According to r2SCAN, N6 Ti3 W1 in Cm, #8 has a formation energy of -1.26 eV/atom.
At the rev-vdW-DF2 level, molybdenum tetrasulfide in Cmmm, #65 shows a formation energy of 0.06 eV/atom.
According to r2SCAN, Cs3AgI2 in Cmcm has a formation energy of -1.15 eV/atom.
At the r2SCAN level, Cr1 N2 W1 in P-3m1, #164 shows a formation energy of -0.53 eV/atom.
According to r2SCAN, Ba2NiThO6 in R-3m has a formation energy of -2.72 eV/atom.
At the r2SCAN level, Cu1 H6 Ra1 Rh1 in P1, #1 shows a formation energy of -0.32 eV/atom.
At the r2SCAN level, lithium nitridoferrate(III) in Ibam, #72 shows a formation energy of -0.56 eV/atom.
According to r2SCAN, HgBrF2 in P-3m1 has a formation energy of -1.14 eV/atom.